Calculated properties

Within TASK, the (111) face of L12 ZrPt3 (6.9-Å-thick slab) is found to have a density of states within about 0.2 eV of the Fermi level of 0.587 states/eV per atom.